Calculated properties

mBEEF gives orthorhombic AlAsGa2Sb2 (Imm2, #44) an average volume per atom of 26.9 Å^3/atom.

MGGAC predicts that tetragonal Fe-Co-Pt compound Fe3CoPt2 (P4/mmm, #123) has a mean density of states in a window of roughly ±0.2 eV centred on EF of 0.476 states/eV per atom, a spin polarisation of the electronic states near the Fermi level of -48.32 % and a max. atomic spin moment ms of 3.260 μ_B.

r2SCAN predicts that orthorhombic Cs-Au-Ag compound Cs4Au3Ag (Pmm2, #25) has a lattice constant a of 5.009 Å, a lattice parameter b of 5.120 Å, a c of 12.80 Å, a density of 6.222 g/cm^3, an average nearest-neighbor distance ⟨dNN⟩ of 3.249 Å and an average distance between Au and its 2 nearest neighbours of 2.906 Å.

SevenNet-0 (machine-learned potential) gives tetragonal potassium sodium niobium selenide K2NaNbSe4 (I-42m, #121) an average volume per atom of 31.1 Å^3/atom.